Within r²SCAN, Pd3Sn (space group Fm-3m) (on the lattice of Cu3Sn) is found to have a mean nearest-neighbor separation of 2.636 Å and an average distance from the Pd site to its 8 nearest neighbors of 2.636 Å.

Within PBEsol, Mo$_6$C$_5$ (space group C2/m) (using the Nb$_6$C$_5$ cell parameters) is found to have a mean nearest-neighbor separation of 2.055 Å and an average distance from the Mo site to its 5 nearest neighbors of 2.186 Å.

Within r²SCAN, GaCu$_2$BSe$_4$ (space group Ama2) (using the Cu$_2$InBSe$_4$ cell parameters) is found to have a mean nearest-neighbor separation of 2.236 Å and an average distance from the Ga site to its 4 nearest neighbors of 2.487 Å.

In$_4$BaSb$_2$ (space group C2/m) (shear strain of +0.75% between the [001] and [010] directions) was studied in PBEsol, where its mean nearest-neighbor separation equals 2.981 Å, its minimum first-shell coordination distance d$_{min}$ of Ba equals 3.569 Å and its distance from barium to the furthest atom in its first coordination sphere equals 4.191 Å.

Within r²SCAN, Sc$_4$La$_2$Sb$_2$S (space group Cm) (using the La$_2$Sc$_4$As$_2$S cell parameters) is found to have a mean nearest-neighbor separation of 2.760 Å and an average distance from the Sb site to its 8 nearest neighbors of 3.024 Å.

LaMoN2 (space group R-3m) (on the lattice of InMoN2) was studied in PBEsol, where its mean nearest-neighbor separation equals 2.271 Å and its average distance from the La site to its 12 nearest neighbors equals 2.821 Å.

AuNaSe (space group P6$_3$/mmc) was studied in PBEsol, where its mean nearest-neighbor separation equals 2.771 Å, its unit cell dimension a equals 4.386 Å and its average distance from the Se site to its 3 nearest neighbors equals 2.532 Å.

Within HSE06, Y$_2$C$_3$N$_6$ (space group R$\bar{3}$c) ((0001) biaxial strain, ε$_∥$ = +3.6%, ε$_⊥$ = 0) is found to have a mean nearest-neighbor separation of 1.438 Å, a minimum first-shell coordination distance d$_{min}$ of Y of 2.391 Å and a distance from yttrium to the furthest atom in its first coordination sphere of 2.438 Å.